2H-MoSe2:Te (P63/mmc, [Te] = 6.7×10²⁰ cm⁻³, 2.08% of Se sites), bulk layered material, ordered neutral dopants, lattice constants fixed at pristine r2SCAN+rVV10 values, SOC neglected; r2SCAN on r2SCAN+rVV10 geometries (remark: not checked against measurements); dopant scattering potential for electrons (rms matrix element times cell volume, between states 0.63 Å⁻¹ apart and 0.01 eV from the band edge): 5 eV Å³
hexagonal GaN (P63mc) with Zr substituting for 2.78% of the Ga atoms (1.2×10²¹ cm⁻³), periodically repeated neutral dopants, lattice constants fixed at the undoped r2SCAN values, no SOC; DFT-r2SCAN (remark: not checked against measurements); dopant scattering potential for electrons (rms matrix element times cell volume, between states 0.61 Å⁻¹ apart and 1.21 eV from the band edge): 16 eV Å³
BAs (F-43m) at 3.12% S occupancy of the As site (1.1×10²¹ S atoms per cm³), periodically repeated neutral dopants, lattice constants fixed at the undoped r2SCAN values, no SOC; DFT-r2SCAN (remark: not checked against measurements); dopant scattering potential for electrons (rms matrix element times cell volume, between states 0.66 Å⁻¹ apart and 0.01 eV from the band edge): 16 eV Å³
InAs (F-43m) at a substitutional P doping level of 5.6×10²⁰ cm⁻³ (As-site dopant fraction x = 3.12%), ordered neutral dopants, r2SCAN+rVV10 lattice parameters of the pristine host, spin-orbit coupling neglected; DFT-r2SCAN (remark: not checked against measurements); dopant scattering potential for electrons (rms matrix element times cell volume, between states 0.90 Å⁻¹ apart and 1.27 eV from the band edge): 18 eV Å³
hexagonal ZnO (P63mc) in which As substitutes for 1.39% of the Zn (dopant concentration 5.9×10²⁰ cm⁻³), neutral dopant superlattice, lattice fixed at the undoped r2SCAN value, Cs site, without SOC; DFT-r2SCAN (remark: not checked against measurements; another form is close in energy, and other methods may prefer it); dopant scattering potential for electrons (rms matrix element times cell volume, between states 0.40 Å⁻¹ apart and 0.54 eV from the band edge): 150 eV Å³
Ti-doped Ge (Fd-3m, 3.4×10²⁰ cm⁻³, 0.781 at.% substitutional Ti), periodic charge-neutral doping, pristine r2SCAN lattice constants, SOC not included, using the L-valley conduction band edge; HSE06 on r2SCAN geometries (remark: not checked against measurements); dopant scattering potential for electrons (rms matrix element times cell volume, between states 0.96 Å⁻¹ apart and 0.02 eV from the band edge): 90 eV Å³
rutile GeO2 (P42/mnm) with Ta at 4.17% of the Ge positions and a dopant density of 1.5 × 10²¹ /cm³, periodically repeated neutral dopants, lattice constants fixed at the undoped r2SCAN values, no SOC; TASK on r2SCAN geometries (remark: not checked against measurements); dopant scattering potential for electrons (rms matrix element times cell volume, between states 0.73 Å⁻¹ apart and 1.54 eV from the band edge): 30 eV Å³
hexagonal InN (P63mc) in which Si substitutes for 1.39% of the In (dopant concentration 4.5×10²⁰ cm⁻³), periodically repeated neutral dopants, lattice constants fixed at the undoped r2SCAN values, no SOC; TASK on r2SCAN geometries (remark: not checked against measurements); dopant scattering potential for electrons (rms matrix element times cell volume, between states 0.37 Å⁻¹ apart and 0.90 eV from the band edge): 17 eV Å³